DFT results

DFT-LDA predicts that a neutral nitrogen interstitial (N$_{i}$) in rhombohedral ZnAl$_{6}$ (No. 166) (28-atom cell, Al-rich) (remark: doubtful: it includes the strain energy of another functional's geometry) has a formation energy of -2.06 eV.

DFT (PBEsol) predicts that a neutral O vacancy (next to 2 Ir and 1 W) in IrWO5 (Amm2) (28-atom cell, from the pure elements) (remark: doubtful: it includes the strain energy of another functional's geometry) has a formation energy of 2.61 eV.

DFT (PBEsol) gives a neutral missing platinum atom (VPt) in tetragonal MnPtFe$_{6}$ (No. 123) (32-atom cell, from the pure elements) (remark: doubtful) a formation energy of 2.56 eV.

SevenNet-l3i5 (machine-learned potential) gives a neutral missing nitrogen atom (VN) (next to 6 Nb) in hexagonal TaNb$_{2}$N$_{3}$ (No. 187) (under +1.5% of biaxial strain in the (0001) plane, 24-atom cell, from the pure elements) a formation energy of 3.62 eV.

LAK predicts that neutral antisite aluminum on the gallium sublattice (AlGa) in rhombohedral ordered ScGa$_{0.5}$Al$_{0.5}$O$_{3}$ (No. 146) (40-atom cell, from the pure elements) (remark: doubtful: it includes the strain energy of another functional's geometry) has a formation energy of -2.80 eV.

SevenNet-0+D3(BJ) (machine-learned potential) gives a neutral lithium interstitial (Li$_{i}$) in zincblende indium(III) arsenide (32-atom cell, In-rich) a formation energy of -0.78 eV.

PET-OMat-S (machine-learned potential) gives a neutral missing nitrogen atom (VN) (next to 1 Al, 1 Ga and 4 Sc) in tetragonal ordered Sc$_{0.5}$Al$_{0.25}$Ga$_{0.25}$N (No. 123) (32-atom cell, from the pure elements) a formation energy of 2.66 eV.

revPBE gives neutral antisite aluminum on the iron sublattice (AlFe) in CsCl-type iron monoaluminide (32-atom cell, Fe-rich) (remark: doubtful: it includes the strain energy of another functional's geometry) a formation energy of 1.23 eV.